Within r²SCAN+U, MnO$_8$SnSr$_4$ in P4/mmm, #123 is found to have a nearest neighbours (Mn–O) of 1.91 Å, a nearest neighbours (Sn–O) of 1.97 Å and a nearest neighbours (Sr–O) of 2.44 Å.
N$_2$Sn$_3$Sr$_7$ in Cmmm, #65 was studied in r²SCAN, where its nearest neighbours (Sr–N) equals 2.42 Å, its nearest neighbours (Sn–Sn) equals 3.25 Å and its nearest neighbours (Sr–Sn) equals 3.50 Å.
EuKMnO$_3$ in Cmcm, #63 was studied in r²SCAN+U, where its nearest neighbours (Mn–O) equals 1.94 Å, its nearest neighbours (Eu–O) equals 2.34 Å and its nearest neighbours (K–O) equals 2.88 Å.
Within r²SCAN, YScMg4Zn2 in P-4m2 is found to have a nearest neighbours (Mg–Mg) of 2.94 Å, a nearest neighbours (Mg–Zn) of 2.94 Å, a nearest neighbours (Sc–Mg) of 2.94 Å, a nearest neighbours (Sc–Zn) of 2.94 Å and a nearest neighbours (Y–Mg) of 3.05 Å.
Within r²SCAN, ordered Hf$_{0.5}$Zr$_{0.5}$Pd$_3$ in P6$_3$/mmc, #194 is found to have a nearest neighbours (Pd–Pd) of 2.77 Å, a nearest neighbours (Hf–Pd) of 2.82 Å and a nearest neighbours (Zr–Pd) of 2.82 Å.
Within r²SCAN, AsO$_3$Y in P2$_1$/m, #11 is found to have a nearest neighbours (As–O) of 1.76 Å and a nearest neighbours (Y–O) of 2.37 Å.
MgO$_6$PdY$_2$ in P2$_1$/c, #14 was studied in r²SCAN, where its nearest neighbours (Pd–O) equals 2.00 Å, its nearest neighbours (Mg–O) equals 2.04 Å and its nearest neighbours (Y–O) equals 2.24 Å.
Within r²SCAN, PdPr₂RaO₅ in P4/mbm, no. 127 is found to have a nearest neighbours (Pd–O) of 2.01 Å, a nearest neighbours (Pr–O) of 2.36 Å and a nearest neighbours (Ra–O) of 2.99 Å.
GdNi$_2$O$_4$ in C2/c, #15 was studied in r²SCAN+U, where its nearest neighbours (Ni–O) equals 1.79 Å and its nearest neighbours (Gd–O) equals 2.32 Å.
Within r²SCAN, AlSr$_2$Zn$_3$ in Fmmm, #69 is found to have a nearest neighbours (Zn–Al) of 2.58 Å and a nearest neighbours (Sr–Zn) of 3.35 Å.
Within r²SCAN+rVV10, ClNiS in Pmmn, #59 is found to have a nearest neighbours (Ni–S) of 2.21 Å and a nearest neighbours (Ni–Cl) of 2.25 Å.
CsK2IrO2 in Pnnm was studied in r²SCAN+rVV10, where its nearest neighbours (Ir–O) equals 1.88 Å, its nearest neighbours (K–O) equals 2.55 Å and its nearest neighbours (Cs–O) equals 3.24 Å.